1. BaCa$_{2}$Br$_{6}$ (P$\bar{3}$1m, no. 162), +2.4% uniaxial strain along [0001], other dimensions held: LDA calculated E$_{g}$ 4.30 eV
2. C15 NbCr2 (Fd-3m), +1% biaxial strain in the (001) plane: HSE06 calculated E$_{g}$ 0.00 eV
3. Hg$_{2}$Zn$_{4}$S$_{3}$Se$_{3}$ (P3m1, no. 156): PBEsol+D3 calculated E$_{g}$ 0.40 eV
4. WNbCSn (P$\bar{6}$m2, no. 187): MS-B86bl calculated E$_{g}$ 0.00 eV
5. K$_{2}$HgSnSe$_{4}$ (I$\bar{4}$2m, no. 121), at 1 GPa: LC-ωPBE calculated E$_{g}$ 7.05 eV [lab value: K2HgSnSe4 (tetragonal) at ambient pressure: band gap 2.01 eV]
6. Y$_{2}$CN$_{2}$O$_{2}$ (P$\bar{3}$m1, no. 164), +4.5% shear strain between [11-20] and [1-100]: r2SCAN0 calculated E$_{g}$ 6.06 eV
7. WTlOI$_{4}$ (C2/m, no. 12): r2SCAN+rVV10 calculated E$_{g}$ 0.00 eV
8. AlGa3AsSb3 (Pmm2): r2SCAN calculated E$_{g}$ 0.52 eV
9. ScBiSe$_{3}$ (P2$_{1}$/m, no. 11): HSE06 calculated E$_{g}$ 1.62 eV
10. Cs2NaAlBr3F3 (Fmm2): RS-DDH calculated E$_{g}$ 6.90 eV
11. Ti$_{8}$Al$_{2}$BiSb (P$\bar{1}$, no. 2): HSE06 calculated E$_{g}$ 0.00 eV
12. LaLuFe$_{2}$O$_{6}$ (R32, no. 155): PBEsol calculated E$_{g}$ 0.00 eV
13. NaBiOTe (P4/nmm, no. 129): optB88-vdW calculated E$_{g}$ 0.19 eV
14. MgIn$_{2}$Se$_{4}$ (magnesium indium selenide) (I$\bar{4}$2m, no. 121): PBEsol calculated E$_{g}$ 0.96 eV
15. HgZnS2 (Pna21), -1% biaxial strain in the (001) plane: DD-r2SCANH calculated E$_{g}$ 1.98 eV
16. Sn$_{3}$SeTe$_{2}$ (P$\bar{3}$m1, no. 164), on the lattice of Ge3SeTe2: PBEsol calculated E$_{g}$ 0.00 eV
17. CsCl-type CoSi (Pm-3m): LDA calculated E$_{g}$ 0.00 eV
18. Mo$_{3}$Pt$_{2}$Cu$_{3}$ (P$\bar{4}$m2, no. 115): HSE06 calculated E$_{g}$ 0.00 eV
19. NaYO$_{2}$ (sodium yttrium oxide) (P6$_{3}$/mmc, no. 194), -1% uniaxial strain along [11-20]: BLYP calculated E$_{g}$ 3.91 eV
20. B2AsP (R3m), 4 + 4 superlattice: HSE06 calculated E$_{g}$ 1.59 eV
21. RbKNaBi (F$\bar{4}$3m, no. 216): HSE06 calculated E$_{g}$ 0.55 eV
22. Sn$_{2}$PbSi (P$\bar{6}$m2, no. 187), on the lattice of Sn2GeSi: HSE06 calculated E$_{g}$ 0.00 eV
23. MgYCu4 (F-43m), on the lattice of MgYCo4: HSE12s calculated E$_{g}$ 0.00 eV
24. Cd8S6SeTe (R3m), +2% uniaxial strain along [0001], other dimensions held: r2SCAN50 calculated E$_{g}$ 2.70 eV